ferroelectric orthorhombic hafnium(IV) oxide, tungsten-on-hafnium substitution (W$_\text{Hf}$), charge -1, spin 3/2, about C1 symmetry, nucleus: Hf with 7 O at 2.05 to 2.22 Å, 3.4 Å from the atom with the most spin; r2SCAN on HSE06 geometries (remark: the electron may be partly the host's own); ∫(ρ↑ − ρ↓) dV over the atom's Voronoi cell: 0.008 electrons
4H-SiC [P63mc], Si on C's site next to interstitial F, 4H polytype, charge 0, spin 1/2, on the hexagonal site of C, about Cs symmetry, nucleus: Si with 4 C at 1.88 to 1.89 Å, 4.84 Å from the atom with the most spin; r2SCAN on HSE06 geometries (remark: this charge is never the stable one); ∫(ρ↑ − ρ↓) dV over the atom's Voronoi cell: 0.017 electrons